Task: estimate the r2SCAN result for the (110) surface of Na₆Sn₂(BO₃)₄(SO₄) in Fd-3 (remark: may be polar).
Answer: surface energy 1.27 J/m2

Q: What does r2SCAN give for a helium interstitial defect in YTi₅Pt₅AuSnGe₅ in Pmm2?
A: The binding energy of one added He atom is -1.01 eV, the volume that one added He atom takes up is 2.9 Å³ and the change of the cell's net moment with one He atom added is 0.00 μB.

Q: What does r2SCAN give for Rb2LiYH6 in Fm-3m?
A: The density is 2.71 g/cm³ and the cohesive energy is 2.49 eV/atom.

Task: estimate the r2SCAN+rVV10 result for the (210) surface of pyrochlore Pb2Ta2O7 in Fd-3m (remark: perhaps lowered by a distortion).
Answer: surface energy 1.13 J/m2

Q: What does r2SCAN+rVV10 give for Rb₄Y₂ZnHfO₈ in Cmce?
A: The bulk modulus is 91 GPa.

Q: What does band alignment in G0W0 (on r2SCAN's bands) give for the (0001) surface of Ba₂PCl in R-3m (remark: about 0.7 eV less on a face of like energy)?
A: The ionisation energy by G0W0 is 4.85 eV and the electron affinity by G0W0 at the most stable face is 2.57 eV.

Task: estimate the r2SCAN result for the (11-1) surface of Ta₃GaSi₅ in C2.
Answer: surface energy 2.01 J/m2

Q: What does HSE06 give for TaCu₃Po₄ in P-43m?
A: The calculated band gap is 1.35 eV.

Q: What does r2SCAN give for L12 Ni₃Si?
A: The volume is 10.4 Å³/atom.

Task: estimate the r2SCAN result for ScAuGe in P63mc.
Answer: formation energy -0.79 eV/atom

Q: What does r2SCAN give for the (11-21) surface of BaAg₂Al₃ in P6/mmm?
A: The surface energy is 0.88 J/m2.

Task: estimate the r2SCAN+rVV10 result for the (130) surface of In₂SiSe₄ in I222.
Answer: surface energy 0.25 J/m2